Computed values

Y3PdAg2 (P-3m1, No. 164) by PET-OMAD-S (machine-learned potential) (remark: without LO-TO splitting) => highest phonon wavenumber at q = 0 (without LO–TO splitting) 158 cm^-1
Ni3Si (Pm-3m), +6.75% shear strain between [110] and [001] by r2SCAN (remark: without LO-TO splitting) => highest phonon wavenumber at q = 0 (without LO–TO splitting) 360 cm^-1